First-principles data

polar orthorhombic Hf0.5Zr0.5O2 (space group 29) with cation-site Ca at 3.12% and compensating O vacancies on 1.56% of the O sublattice (zero pressure, one Zr16Hf15CaO63 SQS) was studied in PBEsol (remark: not checked against measurements), where its calculated band gap (counting any defect levels) equals 3.57 eV.
Within rev-vdW-DF2//r²SCAN+rVV10, an inhibitor layer of methanesulfonic acid (bound by MeSO3H + OH* → CH3SO3* + H2O) on amorphous SiO2 surface with an OH density of 4.1 nm⁻² (cell footprint 1.45 nm²) (remark: r2SCAN+rVV10 missed its lab check on layers' densities and losses; one patch of a glass that a learned potential made; the slab has a lower form) is found to have a reaction energy per added molecule (from 0 to 0.7 per nm²) of -0.40 eV, a reaction energy per added molecule (from 0.7 to 1.4 per nm²) of -0.10 eV, a reaction energy per added molecule (from 1.4 to 2.1 per nm²) of -0.11 eV, a reaction energy per added molecule (from 2.1 to 2.8 per nm²) of -0.02 eV, a reaction energy per added molecule (from 2.8 to 3.4 per nm²) of -0.05 eV and a reaction energy per added molecule (from 3.4 to 4.1 per nm²) of 0.74 eV.
Within PBEsol ΔSCF on r²SCAN+rVV10 geometries, a Cl atom (bonded to Ta, and to Hf of the surface; Cl-Ta 2.53 Å, Cl-surface Hf 2.89 Å) of intact adsorbed TaCl5 on hydroxylated monoclinic HfO2(-111) surface (2.3 terminal OH/nm², 2.3 bridging OH/nm²) (surface concentration Γ = 0.76 nm⁻²) (remark: not checked against measurements; a bond of the surface opens) is found to have a core-level Cl 2p3/2 binding-energy shift (relative to Cl bonded to Ta in gaseous TaCl5, 2.32 Å from its heavy neighbour) of -1.80 eV.
The (P(Ge) + V(Si)) complex in zinc-blende Si0.5Ge0.5 (an ordered alloy, charge -1, spin 1, about C3v symmetry, nucleus: Si with 4 Ge at 2.40 Å, 6.17 Å from the atom with the most spin, mean of 3 alike) was studied in PBEsol on HSE06 geometries (remark: the ground state is unsure; the isotropic part lacks core polarization), where its isotropic ²⁹Si hyperfine coupling a equals -5.11 MHz and its axial ²⁹Si hyperfine coupling b (A∥ = a + 2b) equals -0.59 MHz.
the gas-phase reaction HfCpCl3 + SiH3OH → Hf(OSiH3)Cl3 + CpH (second reactant: a molecular model of a lone silanol, in its smallest model; surface modeled: silica) was studied in ωB97X-D3(BJ), where its reaction entropy at 298 K and 1 bar equals 18.9 J/(mol K) and its zero-point contribution to the reaction enthalpy equals -2.9 kJ/mol.
RuH(PF2)* → RuH* + PF2* on Ru(0001) was studied in rev-vdW-DF2 (remark: this method puts whole depositions too far uphill), where its reaction energy (each species adsorbed separately) equals 0.12 eV.
Cl(i) diffusion in Al1 Co1 (space group No. 221) (HCl/H2 atmosphere at 1 bar per gas, treated as a dilute solid solution with no compound precipitation) was studied in RPBE + harmonic transition-state theory on rescaled r²SCAN geometries and vibrations (remark: not checked against measurements; run without spin, though r2SCAN would give the crystal moments; the small cell strains the interstitial, raising its energy; the small cell strains the saddle, raising its energy), where its log10 of the permeability in atoms/(m s) (100 °C) equals -94.0, its log10 of the permeability in atoms/(m s) (400 °C) equals -44.4 and its log10 of the permeability in atoms/(m s) (800 °C) equals -21.4.
the reaction CHNC(CH3)NC* + O* → CNC(CH3)NC* + OH* on Ni(111) was studied in harmonic transition-state theory on optB88-vdW//rev-vdW-DF2 (remark: the same calculation in rev-vdW-DF2 missed its lab check on barriers), where its log10 of the forward rate constant in s⁻¹ (200 °C, per site at unit coverages) equals 3.7, its log10 of the forward rate constant in s⁻¹ (300 °C, per site at unit coverages) equals 5.6, its log10 of the forward rate constant in s⁻¹ (400 °C, per site at unit coverages) equals 6.8 and its log10 of the backward rate constant in s⁻¹ (300 °C, per site at unit coverages) equals 0.1.
Within r²SCAN+rVV10, H2O(ads) on clean Cu(100) (intact molecule, surface coverage 0.99 nm^-2) (remark: this method missed its lab check) is found to have an adsorption energy (negative if bound) of -0.50 eV.
polar orthorhombic (Pca21) HfO2 with In on 3.12% of the cation sites and Ta on 3.12% of the cation sites (stress-free, one quasi-random Hf30InTaO64 cell, lowest unconstrained path found for polarization reversal in 32 formula units) was studied in PBEsol (remark: not checked against measurements), where its switching barrier equals 58.4 meV per formula unit.
Within r²SCAN + Boltzmann transport with a constant mean free path, Nb1 P1 Zr1 (space group No. 62) (at the r2SCAN equilibrium geometry, lattice constants ordered b < a < c) (remark: this method missed its lab check; the bands' parts of the mean Hall coefficient nearly cancel, so unequal scattering could change even its sign) is found to have an ordinary weak-field Hall coefficient at 295 K (negative if electron-like) (field along a) of -3.10 ×10⁻¹⁰ m³/C, an ordinary weak-field Hall coefficient at 295 K (negative if electron-like) (field along b) of -2.30 ×10⁻¹⁰ m³/C, an ordinary weak-field Hall coefficient at 295 K (negative if electron-like) (field along c) of -6.99 ×10⁻¹⁰ m³/C and an ordinary weak-field Hall coefficient at 295 K (negative if electron-like) (averaged over directions) of -4.13 ×10⁻¹⁰ m³/C.
An H atom (neighbours In at 1.79 Å (which has 5 O), In at 1.92 Å (4 O); nearest O at 2.35 and 2.37 Å) at interstitial H (charge -1; as H on metal; nearest metals In at 1.8 Å, In at 1.9 Å, Zn at 2.6 Å, Ga at 2.8 Å and In at 3.4 Å) in low-density amorphous structure of InGaZnO4 at 5.24 grams per cubic centimetre was studied in HSE06 on r²SCAN geometries (remark: such values missed their lab check, which had only other elements; a learned potential made the glass; usually not the lowest form at this charge; includes a lasting rearrangement of the glass), where its quadrupole coupling C_Q of ²H equals 0.059 MHz and its field-gradient asymmetry η equals 0.44.